First-principles data

Crystal & Case & Functional & Remark & Result \\
\hline
amorphous indium gallium zinc oxide with an atomic ratio of In:Ga:Zn = 1:1:2 & O atom (bonded to 2 In and 1 Ga; 2.98 Å from the defect) at an O vacancy holding one H (charge -1; as H on metal; the missing O was bonded to 2 In and 2 Zn; nearest metals Zn at 1.7 Å, Zn at 2.0 Å, In at 2.1 Å, In at 2.1 Å and In at 3.1 Å) & r2SCAN meta-GGA & such values missed their lab check; a learned potential made the glass; it may ionize in a larger cell; metals trap two of the electrons, and in HSE06 such forms are almost never as stable as charge +1 & ¹⁷O quadrupole coupling C_Q (eQV_zz/h) 5.77 MHz; asymmetry parameter of the nuclear quadrupole interaction 0.07 \\
amorphous indium gallium zinc oxide with an atomic ratio of In:Ga:Zn = 2:1:3 & O atom (bonded to 2 In and 1 Zn; 3.24 Å from the defect) at interstitial H (charge -1; as H on metal; nearest metals Zn at 1.7 Å, In at 1.8 Å, Zn at 2.7 Å, Zn at 2.8 Å and Zn at 3.0 Å) & LAK on r²SCAN geometries & such values missed their lab check; a learned potential made the glass; usually not the lowest form at this charge; includes a lasting rearrangement of the glass & ¹⁷O quadrupole coupling C_Q (eQV_zz/h) 4.27 MHz \\